{"formula": "Fe4Ni", "sg": "I4/mmm", "case": "(001) surface, 21.3 Å film", "xc": "DFT (PBEsol)", "WF [eV]": 3.98}
{"formula": "Al2Cu", "sg": "P-3m1", "case": "neutral C interstitial, 27-atom cell, Cu-rich", "xc": "DFT (r2SCAN)", "remark": "doubtful", "E_form [eV]": 1.54}
{"formula": "alpha-AgF2", "sg": "Pbca", "case": "sheet, 1 layer", "xc": "r2SCAN+D3(BJ)", "DOS within ~0.2 eV of EF [states/eV per atom]": 0.777}
{"formula": "ZrSnSr2O6", "sg": "I4/m, #87", "xc": "MACE-MPA-0 (machine-learned potential)", "formation enthalpy [eV atom⁻¹]": -2.90}
{"formula": "Zn2HgCdS4(11-20) surface", "sg": "P3m1, #156", "case": "9.8 Å thin film", "xc": "HSE06@PBE", "E_vac − E_CBM [eV]": 3.90}
{"formula": "Hg2Mg3Li3", "sg": "P-6m2, #187", "case": "neutral lithium-on-magnesium antisite, 24 atoms per supercell", "xc": "DFT (PBEsol)", "remark": "doubtful", "DOS within ~0.4 eV of EF [states/eV per atom]": 0.353}
{"formula": "WSSe", "sg": "P3m1, #156", "case": "ultrathin sheet, 4-layer", "xc": "DFT (r2SCAN)", "remark": "doubtful", "E_vac − E_VBM [eV]": 4.63}
{"formula": "SnGeBi4Te8", "sg": "C2/m", "case": "sheet, 1 layer", "xc": "rev-vdW-DF2", "⟨dNN⟩ [angstrom]": 3.057, "separation of the outermost nuclei along the surface normal [angstrom]": 11.22, "unit-cell parameter a [angstrom]": 4.374, "cell length b [angstrom]": 7.591}